Simulation summary

Within PET-OMat-S (machine-learned potential), a neutral As-on-Sb antisite (site 1 of 2) in Ga4AsSb3 [Amm2] (32-atom cell, from the pure elements) is found to have a formation energy of -0.32 eV.
Within PET-OMat-S (machine-learned potential), a two-dimensional structure of In5GaTe6 (indium gallium telluride) is found to have a formation energy of -0.35 eV per atom.
Sc2GaAl3N6 (scandium gallium aluminum nitride) [C2/m] was studied in r2SCAN (remark: doubtful: it includes the strain energy of another functional's geometry), where its formation energy equals -1.42 eV per atom.
Within PBEsol, the (11-20) surface of MgZrO3 [R3c] (10.7 Å film) is found to have an ionization energy of 6.39 eV.